Simulation summary

triclinic Cd2PbS2Se [P1] by PET-OMAD-S (machine-learned potential) -> compression modulus 31 GPa
tetragonal Ba3BeN2O [P4/mmm] by MACE-MPA-0 (machine-learned potential) (remark: without LO-TO splitting) -> highest optical phonon frequency at Γ 1208 cm-1